Calculated properties

At the GGA-PBEsol level, C substituting for N (next to 1 Ge and 3 Si) in GeSi2N4 (Imma) (1 in 16) shows a lattice parameter a of 5.582 Å, a unit-cell parameter b of 5.647 Å, a lattice parameter c of 7.945 Å, an average nearest-neighbor distance at the 4-coordinate dopant site of 1.938 Å and a volumetric strain based on volume per atom of 1.110 %.